DFT results

* CuAl2 (P2/m), (001)-oriented surface, 13.1 Å film: DFT (PBEsol) nearest-neighbor distance averaged over all atoms 2.604 Å, z_max − z_min of the slab's atomic positions 11.14 Å, minimum interatomic distance 2.567 Å
* AlAg3 (Pmmn), (100)-oriented surface, 6.9 Å film: DFT (r2SCAN) nearest-neighbor distance averaged over all atoms 2.825 Å, z_max − z_min of the slab's atomic positions 4.732 Å, minimum interatomic distance 2.800 Å